| formula | space group | functional | volume [Å3/atom] |
|---|---|---|---|
| I<sub>5</sub>InSi | No. 15 | r²SCAN+rVV10 | 42.4 |